Simulation summary

Crystal; Space group; System; Method; Lowest zone-center optical phonon frequency (negative if imaginary) [1/cm]
ordered W0.25Mo0.75Se2; P-6m2; -0.75% [11-20] uniaxial strain; r²SCAN+D3(BJ); 16.74